First-principles data

| Compound | System | Theory | Remark | Lower limit of log₁₀[r_uptake(H-terminated Ge)/r_uptake(SiO2)] at 250 °C | Lower limit of log₁₀[r_uptake(H-terminated Ge)/r_uptake(SiO2)] at 400 °C | High end of the range of log10(rate of uptake on Ge with H termination / rate on SiO2) at 250 °C | High end of the range of log10(rate of uptake on Ge with H termination / rate on SiO2) at 400 °C |
|---|---|---|---|---|---|---|---|
| Ge(100)-(2×1), with one H on each dimer atom versus amorphous SiO2 with 4.1 OH per nm² | initial uptake of SnCl4 with no inhibitor, precursor at 10 Pa | transition-state theory on HSE06-D3(BJ)//r²SCAN+rVV10 (no better than guessing on published processes) | r2SCAN+rVV10 missed its lab check on sticking probabilities; first steps on ideal surfaces, not a film's selectivity; one patch of a glass that a learned potential made; the limits are for a further step that takes 1 s or no time; the slab has a lower form; this approach missed its lab check on selectivity; uptake on H-terminated Ge is rough; uptake on SiO2 may be too low | -4.1 | -2.9 | -2.6 | -1.8 |